{"formula": "Ta7BS2", "sg": "I4/mmm", "xc": "r2SCAN+rVV10", "net magnetization [Bohr magnetons per atom]": 0.0}
{"formula": "Sc2Mg13Si", "sg": "P21/m", "xc": "r²SCAN", "net magnetization [Bohr magnetons per atom]": 0.0}
{"formula": "Ba2LaYSnOS2", "sg": "P4/nmm", "xc": "r2SCAN+rVV10", "net magnetization [Bohr magnetons per atom]": 0.0}
{"formula": "Pt4Si", "sg": "R-3m", "xc": "r²SCAN", "net magnetization [Bohr magnetons per atom]": 0.0}
{"formula": "CaPdZnSi2", "sg": "I-4m2", "xc": "r²SCAN", "net magnetization [Bohr magnetons per atom]": 0.0}
{"formula": "Ag3Sb", "sg": "Pmmn", "xc": "r²SCAN", "net magnetization [Bohr magnetons per atom]": 0.0}
{"formula": "KCuHfSe3", "sg": "P21/m", "xc": "r²SCAN", "net magnetization [Bohr magnetons per atom]": 0.0}
{"formula": "BaCa4Si2N6", "sg": "C2/c", "xc": "r²SCAN", "net magnetization [Bohr magnetons per atom]": 0.0}